Simulation summary

Crystal & System & Theory & Remark & Bond distance R_N–N [Å] & Highest defect-mode frequency in the harmonic, fixed-host approximation [cm^-1] & Mean QTAIM charge of those N atoms [e] \\
\hline
interstitial N2 in low-density a-InGaZnO4 (5.53 g/cm³) & defect charge 0, in molecular form as N2, without metal–nitrogen bonding & DFT-r2SCAN & a learned potential made the glass & 1.092 & 2404 & -0.03 \\